Calculations on tetragonal PbTiO3(100) on orthorhombic Sr3Sn2O7(100) with r2SCAN+rVV10 with HSE06 band edges yield a valence-band offset (film minus the substrate) of 1.18 eV and a conduction-band offset (film minus the substrate) of -0.0950 eV.
Calculations on body-centered tetragonal In(101)/orthorhombic SrSnO3(010), coincidence cell 3 with r2SCAN+rVV10 (remark: this method failed a lab check: work of separation) yield a separation work of 1.16 J m⁻².
Calculations on cubic AlAs(110)/cubic Li2AgSb(110) with r2SCAN+rVV10 yield a separation work of 0.757 J m⁻², a minimum interfacial distance of 2.51 Å and an interfacial dipole energy of 0.435 eV.
With r2SCAN+rVV10, we obtain for Fm-3m KBr(110) on Pbam Ca2SnO4(101) a separation work of 0.622 J m⁻², a minimum interfacial distance of 2.56 Å and an interfacial dipole energy of 0.0312 eV.
With r2SCAN+rVV10 with HSE06 band edges, we obtain for Ta(110)/Zr-terminated SrZrO3(010) a barrier height ΦBn of 1.53 eV.
With r2SCAN+rVV10, we obtain for ferroelectric orthorhombic ZrO2(100)/cubic PbTe(100) a separation work of 0.414 J m⁻², a minimum interfacial distance of 2.62 Å and an interfacial dipole energy of 0.336 eV.
With r2SCAN, we obtain for the ZnS(110)/TiGe2 interface a γ_int of 0.518 J m⁻².
Calculations on MgV3O4 [I4/mmm] with HSE06 yield a calculated smallest direct band-gap energy Eg,dir of 3.06 eV.
Calculations on In0.25Ga0.75As/AlAs on In0.25Ga0.75As(001) with HSE06 with spin–orbit coupling yield a conduction-band offset (second layer minus the first layer) of 0.438 eV, a valence-band offset (first layer minus the second layer) of 0.522 eV, a calculated Eg(first layer) of 0.883 eV and a calculated Eg(second layer) of 1.84 eV.
Calculations on Ti2GaN [P4/nmm] with r2SCAN yield a formation energy from the elements of -1.12 eV atom⁻¹.
Calculations on β′-NbRu(101)/cubic ZnS(110) with r2SCAN+rVV10 yield a minimum interfacial distance of 2.41 Å and an interfacial dipole energy of 0.164 eV.
With r2SCAN+rVV10, we obtain for Pbam Ca2SnO4(101) on P4mm BaTiO3(110) a separation work of 1.30 J m⁻², a minimum interfacial distance of 1.86 Å and an interfacial dipole energy of -0.780 eV.
With r2SCAN+rVV10 with HSE06 band edges, we obtain for tetragonal SrHBr(001) on zinc-blende ZnTe(110), coincidence cell 2 a valence-band offset (film minus the substrate) of -1.52 eV and a conduction-band offset (film minus the substrate) of 1.23 eV.
With r2SCAN+rVV10 with HSE06 band edges, we obtain for cubic BaF2(111) on orthorhombic Li2PdO2(001) a valence-band offset (film minus the substrate) of -4.01 eV and a conduction-band offset (film minus the substrate) of 1.58 eV.
With r2SCAN+rVV10, we obtain for cubic Cs2GeF6(111)/monoclinic V2O5(001) a separation work of 0.122 J m⁻², a minimum interfacial distance of 2.91 Å and an interfacial dipole energy of -0.0339 eV.
Calculations on hexagonal BN(0001)/rhombohedral Al4C3(0001) with r2SCAN+rVV10 yield a separation work of 0.380 J m⁻², a minimum interfacial distance of 3.38 Å and an interfacial dipole energy of -0.312 eV.
Calculations on Mn4Fe10AlB4 [P-42m] with r2SCAN yield a misfit strain for the best symmetry-preserving match to MgO(001) of 2.1 %, a MCIA on MgO(001) (mismatch ≤ 2%) of 150 Å², an epitaxial strain on MgO(001) (best simple symmetry-preserving lattice match) of 2.1 % and a misfit strain for the best simple lattice match to MgO(001) of 2.1 %.
With r2SCAN+rVV10 with HSE06 band edges, we obtain for a fluorite-type PtIn2(111)/hexagonal Si3N4(10-10) Schottky contact, coincidence cell 2 (remark: this method failed a lab check: a barrier's change between two metals on one substrate) a barrier height ΦBn of 4.11 eV and a barrier height ΦBp of 1.68 eV.
Calculations on monoclinic ZrSe3(001) on monoclinic HfSe3(001) with r2SCAN+rVV10 with HSE06 band edges yield a valence-band offset (film minus the substrate) of -0.0183 eV and a conduction-band offset (film minus the substrate) of 0.102 eV.
With r2SCAN+rVV10, we obtain for cubic Rb2PtCl6(110)/cubic Cs2PtCl6(110), coincidence cell 2 a separation work of 0.449 J m⁻², a minimum interfacial distance of 3.49 Å and an interfacial dipole energy of 0.133 eV.
Calculations on CoAl(110)/Nb2C(01−11) with r2SCAN+rVV10 yield an ideal work of separation (W_sep) of 3.56 J m⁻², a Wad (capped at 2γ_metal) of 3.56 J m⁻², a contact angle θ of 70.7 degrees and an interfacial spacing d of 2.02 Å.
With r2SCAN, we obtain for NaLiSi4N6 [P3_1] an elastic shear modulus of 128 GPa and an E of 313 GPa.
Calculations on orthorhombic CaZrO3(010) on cubic CsPbCl3(100) with r2SCAN+rVV10 with HSE06 band edges yield a valence-band offset (film minus the substrate) of -2.61 eV and a conduction-band offset (film minus the substrate) of 1.47 eV.
Calculations on cubic BaF2(111) on rhombohedral MnTiO3(0001) with r2SCAN+rVV10 with HSE06 band edges yield a valence-band offset (film minus the substrate) of -3.75 eV and a conduction-band offset (film minus the substrate) of 1.73 eV.
With r2SCAN+rVV10, we obtain for LiHf3Re2 [P-3m1] (partner: sapphire(0001)) a r2SCAN+rVV10 work of adhesion Wad with α-Al₂O₃(0001) of 3.38 J m⁻².
Calculations on D8m V5Si3(100)/cubic GaN(110) with r2SCAN+rVV10 yield a minimum interfacial distance of 1.91 Å and an interfacial dipole energy of -0.855 eV.
Calculations on tetragonal Ca4Sb2O(001) on hexagonal MoSe2(0001) with r2SCAN+rVV10 with HSE06 band edges yield a valence-band offset (film minus the substrate) of 0.832 eV and a conduction-band offset (film minus the substrate) of 0.795 eV.
With HSE06 with r2SCAN's spin-orbit shift, we obtain for 1L-ZrS2/1L-MoSSe a calculated Eg(bottom layer) of 1.94 eV and a calculated Eg(top layer) of 1.98 eV.
Calculations on W(110) on V2C(111) (ζ-Fe2N structure) with r2SCAN+rVV10 yield an ideal work of separation (W_sep) of 4.75 J m⁻², a Wad (capped at 2γ_metal) of 4.75 J m⁻², a contact angle θ of 77.6 degrees and an interfacial spacing d of 1.68 Å.
Calculations on the In0.25Ga0.75As0.25Sb0.75/In0.25Al0.3125Ga0.4375As0.25Sb0.75 heterojunction, coherently strained to (001)-oriented InAs with HSE06 with spin–orbit coupling yield a conduction-band offset (second layer minus the first layer) of 0.332 eV, a valence-band offset (first layer minus the second layer) of 0.132 eV, a calculated Eg(first layer) of 0.347 eV and a calculated Eg(second layer) of 0.811 eV.
Calculations on P-6m2 GaSe(0001) on P-3m1 AgScSe2(10-10) with r2SCAN+rVV10 with HSE06 band edges yield a valence-band offset (film minus the substrate) of 0.145 eV and a conduction-band offset (film minus the substrate) of 0.575 eV.
Calculations on cubic NaF(100)/cubic CdSe(110) with r2SCAN+rVV10 yield a separation work of 0.216 J m⁻², a minimum interfacial distance of 2.39 Å and an interfacial dipole energy of -1.84 eV.